Computed values

derived from VASP (r2SCAN), and from the RPA on the lowest face (on RPBE's orbitals, with r2SCAN's relaxation) predicts that L12 Mg3In has a ratio of shear modulus times atomic spacing to surface energy by the RPA of 10.9.
derived from our DFT code (r2SCAN), and from the RPA on the lowest face (on RPBE's orbitals, with r2SCAN's relaxation) gives ScZr3Sb2 in I4mm, #107 a ratio of shear modulus times atomic spacing to surface energy by the RPA of 9.6.
derived from our DFT code (r2SCAN), and from the RPA on the lowest face (on RPBE's orbitals, with r2SCAN's relaxation) predicts that L11 PtCu in R-3m, #166 has a ratio of shear modulus times atomic spacing to surface energy by the RPA of 9.8.
derived from VASP (r2SCAN), and from the RPA on the lowest face (on RPBE's orbitals, with r2SCAN's relaxation) predicts that CsCl-type LuCd in Pm-3m has a ratio of shear modulus times atomic spacing to surface energy by the RPA of 8.17.
derived from our DFT code (r2SCAN), and from the RPA on the lowest face (on RPBE's orbitals, with r2SCAN's relaxation) predicts that LiThCu4 in F-43m has a ratio of shear modulus times atomic spacing to surface energy by the RPA of 6.8.
derived from our DFT code (r2SCAN), and from the RPA on the lowest face (on RPBE's orbitals, with r2SCAN's relaxation) predicts that LiSr2Zn in Amm2, #38 has a ratio of shear modulus times atomic spacing to surface energy by the RPA of 6.05.
derived from our DFT code (r2SCAN), and from the RPA on the lowest face (on RPBE's orbitals, with r2SCAN's relaxation) gives V6CoNi in Pm-3, #200 a ratio of shear modulus times atomic spacing to surface energy by the RPA of 8.2.
derived from our DFT code (r2SCAN), and from the RPA on the lowest face (on RPBE's orbitals, with r2SCAN's relaxation) gives HgSb2 in P-3m1, #164 a ratio of shear modulus times atomic spacing to surface energy by the RPA of 14.3.
derived from our DFT code (r2SCAN), and from the RPA on the lowest face (on RPBE's orbitals, with r2SCAN's relaxation) predicts that ThCu2Si2 in I4/mmm, #139 has a ratio of shear modulus times atomic spacing to surface energy by the RPA of 13.5.
derived from our DFT code (r2SCAN), and from the RPA on the lowest face (on RPBE's orbitals, with r2SCAN's relaxation) gives WZn3 in Pm-3m, #221 a ratio of shear modulus times atomic spacing to surface energy by the RPA of 10.5.
derived from our DFT code (r2SCAN), and from the RPA on the lowest face (on RPBE's orbitals, with r2SCAN's relaxation) gives Dy2RhAl4Si2 in I4/mmm, #139 a ratio of shear modulus times atomic spacing to surface energy by the RPA of 14.0.
derived from our DFT code (r2SCAN), and from the RPA on the lowest face (on RPBE's orbitals, with r2SCAN's relaxation) predicts that alpha-MoB2 in P6/mmm, #191 has a ratio of shear modulus times atomic spacing to surface energy by the RPA of 27.5.